Computed values

[PBEsol] NNi₂Zr₆ (203) surface (C2/m, no. 12), ISPIN = 1: surface energy σ = 1.96 J m-2
[r2SCAN] Cu₂InLa₂ (201) surface (P4/mbm, no. 127): surface energy σ = 0.90 J m-2